DFT results

Compound; Space group; Case; Theory; Remark; Result
α-tungsten(VI) oxide; P4/nmm; neutral W vacancy, 32-atom host supercell; SCAN; -; "net μ_spin per cell 6 μB; largest atomic spin magnetic moment 1.315 μB"
ReAg2Cl6; R-3; neutral Re vacancy, 36-atom host supercell; DFT-HSE06; not the ground state; "net μ_spin per cell 5 μB; largest atomic spin magnetic moment 1.963 μB"
K2MgZnF6; Fm-3m; Tl at the Mg position, 25% Tl doping; WC; -; "net μ_spin per cell 1 μB; largest atomic spin magnetic moment 0.381 μB"
Mg3Zn2O5; C2/m; Cu substituting for Zn, 1 in 6; PBE+U+D3(BJ); -; "net μ_spin per cell 1 μB; largest atomic spin magnetic moment 0.679 μB"
ordered Mg0.5Zn0.5O; R3m; Ni at the Zn position, 1/7 substitution; DFT (LDA); -; "net μ_spin per cell 2.019 μB; largest atomic spin magnetic moment 1.497 μB"
ordered Sn1.5Ge1.5N4; Pm; neutral Sn vacancy (site 1 of 3), 28-atom host supercell; DFT-PBE; -; net μ_spin per cell 4.001 μB
HfSnS4; P-3m1; neutral Hf vacancy, 24-atom cell; DFT-PBEsol; doubtful: the moment doesn't fit the electron count, so bands are partly filled on this k-mesh; "net μ_spin per cell 1.441 μB; largest atomic spin magnetic moment 0.263 μB"
BN; -; neutral B vacancy in a sheet, under +1.6% of biaxial strain in its plane, 32-atom cell; DFT-PBEsol; -; "net μ_spin per cell 3 μB; largest atomic spin magnetic moment 0.405 μB"
AlBSb2; P-4m2; Ge substituting for B, 1 in 8; SCAN; doubtful; "net μ_spin per cell 0.426 μB; largest atomic spin magnetic moment 0.039 μB"
GeSi3O8; C2/m; N substituting for O (site 2 of 3), 4.17% N; DFT-PBEsol; -; "net μ_spin per cell 1 μB; largest atomic spin magnetic moment 0.541 μB"
In2GaAl3N6; P3m1; neutral In vacancy (site 2 of 2), 36-atom host supercell; DFT-HSE06; -; "net μ_spin per cell 3 μB; largest atomic spin magnetic moment 0.536 μB"
WMo3Se8; Pmm2; neutral Se-on-Mo antisite (site 1 of 3), 24-atom cell; DFT-r2SCAN; doubtful: the moment doesn't fit the electron count, so bands are partly filled on this k-mesh; "net μ_spin per cell 0.625 μB; largest atomic spin magnetic moment 0.435 μB"
ScInAl2O6; R3; neutral In vacancy, 40-atom host supercell; DFT-PBE; -; "net μ_spin per cell 3 μB; largest atomic spin magnetic moment 0.297 μB"
InGaAlN3; Cm; Cd substituting for In (site 2 of 2), 1 in 6; DFT (LDA); doubtful: the moment doesn't fit the electron count, so bands are partly filled on this k-mesh; "net μ_spin per cell 0.894 μB; largest atomic spin magnetic moment 0.294 μB"
BeO; P42/mnm; Li substituting for Be, 1 in 16; DFT-r2SCAN; -; "net μ_spin per cell 1 μB; largest atomic spin magnetic moment 0.188 μB"
boron antimonide; -; Si at the B position in a sheet, 1/16 substitution; DFT-HSE06; -; "net μ_spin per cell 1 μB; largest atomic spin magnetic moment 0.139 μB"
H4AsF; P63mc; O at the F position, 1/6 substitution; RPBE; -; "net μ_spin per cell 1 μB; largest atomic spin magnetic moment 0.422 μB"
zirconium germanate; P4/nbm; neutral F at an interstitial site, 24-atom host supercell; DFT-PBEsol; doubtful; "net μ_spin per cell 0.446 μB; largest atomic spin magnetic moment 0.028 μB"
InGa2Al3N6; P3m1; neutral Al vacancy (site 3 of 3), 36-atom cell; DFT-PBEsol; doubtful: the moment doesn't fit the electron count, so bands are partly filled on this k-mesh; "net μ_spin per cell 2.75 μB; largest atomic spin magnetic moment 0.422 μB"
ordered ZnSe0.25S0.75; P-43m; Ga at the Zn position, 1/16 substitution; DFT-PBEsol; doubtful; net μ_spin per cell 0.924 μB
LaYNb2O8; C2; P substituting for O (site 2 of 4), 12.5% P; HSE06@PBE; -; "net μ_spin per cell 1 μB; largest atomic spin magnetic moment 0.234 μB"
alpha-quartz silica; -; Sb at the Si position, 1/9 substitution; DFT (LDA); -; "net μ_spin per cell 1 μB; largest atomic spin magnetic moment 0.222 μB"
GaAlO3; R-3; Hg at the Ga position, 1/8 substitution; DFT-PBEsol; -; "net μ_spin per cell 1 μB; largest atomic spin magnetic moment 0.178 μB"
HfSi7C8; Pm; N substituting for C (site 6 of 8), 3.12% N; DFT-HSE06; doubtful; "net μ_spin per cell 0.500 μB; largest atomic spin magnetic moment 0.018 μB"
hafnium silicate; P21; B at the Si position (site 1 of 2), 1/4 substitution; DFT-PBEsol; -; "net μ_spin per cell 1 μB; largest atomic spin magnetic moment 0.283 μB"
W4S3Se3Te2; P3m1; Bi at the Te position (site 1 of 2), 1/6 substitution; r²SCAN+D3(BJ); doubtful: the moment doesn't fit the electron count, so bands are partly filled on this k-mesh; "net μ_spin per cell 0.598 μB; largest atomic spin magnetic moment 0.091 μB"
Mg5ZnO6; C2/m; Cu at the Mg position (site 2 of 3), 10% Cu doping; DFT-r2SCAN; -; "net μ_spin per cell 0.999 μB; largest atomic spin magnetic moment 0.638 μB"
calcite-type FeBO3; R-3c; Si substituting for B, 25% Si; DFT-r2SCAN; not the ground state; "net μ_spin per cell 19 μB; largest atomic spin magnetic moment 4.121 μB"
BaZnAsF; P4/nmm; neutral Zn vacancy, 32-atom host supercell; DFT-PBE; doubtful: the moment doesn't fit the electron count, so bands are partly filled on this k-mesh; "net μ_spin per cell 0.662 μB; largest atomic spin magnetic moment 0.061 μB"
Ga7AlAs8; Pm; neutral As vacancy (site 5 of 6), 32-atom cell; r²SCAN+D4; doubtful: the moment doesn't fit the electron count, so bands are partly filled on this k-mesh; "net μ_spin per cell 0.630 μB; largest atomic spin magnetic moment 0.064 μB"
magnesium sulfide; P63mc; Ag at the Mg position (site 2 of 2), 1/16 substitution; DFT-PBE; doubtful: the moment doesn't fit the electron count, so bands are partly filled on this k-mesh; "net μ_spin per cell 0.846 μB; largest atomic spin magnetic moment 0.198 μB"
InGaS2; -; neutral Ga vacancy in a sheet, 36-atom cell; DFT-HSE06; doubtful; net μ_spin per cell 1 μB